Simulation summary

crystal & space group & system & theory & work function Φ [eV] \\
\hline
Y$_{5}$CS$_{5}$ & C2/m, monoclinic & (100) face, 11.5 Å thick film & r²SCAN+SOC & 3.2 \\
CoPtPdNi & I$\bar{4}$m2, tetragonal & (100) face, 3.8 Å thick film & SOGGA & 5.1 \\
MgTiZn$_{2}$ & - & thin (110)-oriented layer, ≈9 Å thick, Mg → Cd substitution at the outermost Mg sites & r²SCAN & 4.7 \\
HfTiMoCo & F$\bar{4}$3m, cubic & (110) face, 8.8 Å thick film & HSE & 4.2 \\